First-principles data

Task: estimate the r2SCAN result for orthorhombic AgAu3Sn (Cmcm).
Answer: N_4d(EF) of Ag in states/(eV·Ag atom) 0.049, N_5d(EF) of Au in states/(eV·Au atom) 0.071, N_5s(EF) of Sn in states/(eV·Sn atom) 0.11 and N_5p(EF) of Sn in states/(eV·Sn atom) 0.34